Task: estimate the HSE06@PBE result for AgH4GaO4 (space group P2/m) (at a pressure of 3 GPa).
Answer: computed smallest direct gap 2.933 eV

Task: estimate the PBE result for CuCo (space group P-6m2).
Answer: volume 12 Å³ per atom

Q: What does WC give for cubic spinel In2ZnO4 (+2.4% uniaxial strain parallel to [001])?
A: The computed band gap is 1.2 eV.

Q: What does LDA give for Ti5CN4 (space group I4/m)?
A: The volume is 9 Å³ per atom.